Computed values

Q: What does r2SCAN meta-GGA give for the (010) surface of La2GaP (Cmcm)?
A: The specific surface energy is 0.60 J m⁻².

Q: What does r2SCAN meta-GGA give for the (010) surface of Mg2ZnSe2S (Cmc21)?
A: The specific surface energy is 0.49 J m⁻².

Q: What does r2SCAN meta-GGA give for the (110) surface plane of Sc₃Pt₄In (Pmma)?
A: The specific surface energy is 1.36 J m⁻².

Task: estimate the r2SCAN meta-GGA result for the (013) surface of Ti3MnB4 (Pmmm).
Answer: specific surface energy 2.90 J m⁻²